Calculated properties

Ba2 Fe1 O6 Sn1 (space group P4/mmm, no. 123) by r²SCAN+U => DOS at EF with SOC 0.10 per eV per atom
Cu1 Ge1 Mg2 Se4 (space group I-42m, no. 121) by r²SCAN+rVV10 => formation energy per atom -0.75 eV/atom